Computed values

| Crystal | Symmetry | Case | Theory | Remark | Result |
|---|---|---|---|---|---|
| monoclinic C2 Cl3 N1 | P2_1/c, no. 14 | at a pressure of 1.5 GPa | DFT-LDA | doubtful | mh* (harmonic average over directions) 2.843 m₀ |
| Mg2YSbO6 | R3 | +3.6% shear strain between [0001] and [1-100] | TASK | doubtful | mh* (harmonic average over directions) 4.030 m₀ |
| hexagonal Ba1 O3 Pd1 | P6_3mc, no. 186 | cell parameters taken from CaPdO3 | AM05 | doubtful | mh* (harmonic average over directions) 3.024 m₀ |
| triclinic C18H12N4 | P-1, no. 2 | at a pressure of 2 GPa | r2SCAN+D3(BJ) | - | mh* (harmonic average over directions) 0.540 m₀ |
| tetragonal Be2 Cu1 In1 Te4 | I-42m, no. 121 | - | DFT (PBEsol) | - | mh* (harmonic average over directions) 0.217 m₀; VRH shear modulus G 27.86 GPa; VRH Young's modulus 71.58 GPa; elastic tensor component C11 80.31 GPa; elastic tensor component C12 42.30 GPa |
| rhombohedral B6 Ca1 O12 Pb2 | R-3, no. 148 | - | MS-PBEl | - | mh* (harmonic average over directions) 1.514 m₀ |
| tetragonal N4 Sr2 Ti1 Zr1 | P4mm, no. 99 | - | LMBJ | - | mh* (harmonic average over directions) 0.697 m₀ |
| monoclinic Ag1 C1 N1 O1 | Cm, no. 8 | - | LDA+U | - | mh* (harmonic average over directions) 1.620 m₀ |
| Sr4Hf3O10 | I4/mmm | at 15 GPa | TASK | - | mh* (harmonic average over directions) 1.365 m₀ |
| Rb2SrCdSb2 | P-4m2 | - | AK13 | - | mh* (harmonic average over directions) 0.951 m₀ |
| monoclinic Cd2 Cl12 Ir2 K1 Rb1 | C2, no. 5 | +1% uniaxial strain parallel to [100] | r2SCAN meta-GGA | doubtful | mh* (harmonic average over directions) 3.122 m₀ |
| AgNbO3 | R-3 | - | TASK | - | mh* (harmonic average over directions) 2.327 m₀ |
| trigonal Mo2 S1 Se7 W2 | P3m1, no. 156 | (0001) plane strained biaxially by +1.5%, remaining dimensions unchanged | rev-vdW-DF2 | - | mh* (harmonic average over directions) 1.088 m₀; E_strain 6.102 meV atom⁻¹; mean in-plane normal stress in the tension-positive convention 3.262 GPa |
| W3MoO12 | I4mm | +2% biaxial strain in the (110) plane | r2SCAN meta-GGA | doubtful | mh* (harmonic average over directions) 1.606 m₀ |
| monoclinic Cl1 Co1 Te1 | P2_1/m, no. 11 | - | DFT-LDA | - | mh* (harmonic average over directions) 1.930 m₀ |
| tetragonal Ca2 Cu1 Ga1 Te4 | I-42m, no. 121 | - | vdW-DF-cx | - | mh* (harmonic average over directions) 1.109 m₀ |
| SrSi4O9 | P-6c2 | - | DFT (PBEsol) | - | mh* (harmonic average over directions) 1.994 m₀; VRH shear modulus G 72.69 GPa; VRH Young's modulus 185.6 GPa; elastic tensor component C11 217.6 GPa; elastic tensor component C12 70.70 GPa |
| monoclinic Al1 Ga2 In3 P6 | Pm, no. 6 | at a pressure of 6 GPa | GLLB-SC | - | mh* (harmonic average over directions) 0.387 m₀ |
| PNO2F6 | C2/m | - | DFT-LDA | doubtful | mh* (harmonic average over directions) 5.705 m₀ |
| orthorhombic Ba1 Ca1 S4 Sr2 | Cmmm, no. 65 | - | MS0 | - | mh* (harmonic average over directions) 0.609 m₀ |
| trigonal Al2 As1 B1 P2 | P3m1, no. 156 | - | TPSS | - | mh* (harmonic average over directions) 0.325 m₀ |
| orthorhombic Ge1 N1 O2 Sc1 | Imma, no. 74 | cell parameters taken from ScTiNO2 | r2SCAN meta-GGA | - | mh* (harmonic average over directions) 0.693 m₀; median of the optical transition energies 6.025 eV |
| hexagonal Xe | P6_3/mmc, no. 194 | at a pressure of 6 GPa | SG4 | - | mh* (harmonic average over directions) 0.821 m₀ |
| In4SnS4 | Pa-3 | on the lattice of In4SnSe4 | DFT (PBEsol) | - | mh* (harmonic average over directions) 0.458 m₀ |